Simulation summary

Formula, Case, Theory, Remark, Result
freestanding (110)-oriented tetragonal HfO2 (P42/nmc) thin film with a thickness of 6 cation layers, "top and bottom surfaces each with 2 HCl added per 26 Å², Miller indices of the 3.6 × 3.6 × 5.2 Å cell", HSE06 on r²SCAN+rVV10 geometries, not checked against measurements; it may have no barrier to the lower form; sensitive to the arrangement of H; only metastable; the k-mesh can miss a band edge, average bulk-based EA of the two surfaces 3.42 eV
fourth transition state in the aqueous cleavage of the Zr-O bond of ZrF3-OZr(OH)3 (a cluster model of ZrO2) by HF2⁻, "3 further explicit waters, etchant at 1 mol/L, a path on which the metal first binds the new group; at this point: Zr-O breaks", B3LYP-D4/C-PCM, -, zirconium–oxygen separation along the bond to the leaving group 2.962 Å; modulus of the imaginary frequency ω_i 86 cm⁻¹